Computed values

Co at the Σ11 (113)[1$\bar{1}$0] symmetric tilt grain boundary in fcc Cu, Cu-site substitution, solute areal density 1.18 nm⁻²
functional: r2SCAN + Landauer transport
remark: this method missed its lab check on pure metals' clean boundaries; the solute hardly binds there; the solute's site lies off the boundary plane; the functionals differ widely on the added resistance; what a magnetic solute adds depends strongly on the functional; may not be converged
specific resistance of one spin channel alone (spin up): 0.130 fΩ m²
specific resistance of one spin channel alone (spin down): 0.221 fΩ m²

CsCl-type RuAl bicrystal with Co-for-Ru substitution at its Σ5 (310)[001] symmetric tilt boundary, 3.55 solutes per nm² of boundary
functional: LDA + Landauer transport
remark: the same calculation in r2SCAN missed its lab check on pure metals' clean boundaries; what a magnetic solute adds depends strongly on the functional; may not be converged
specific resistance of one spin channel alone (spin up): 4.09 fΩ m²
specific resistance of one spin channel alone (spin down): 4.03 fΩ m²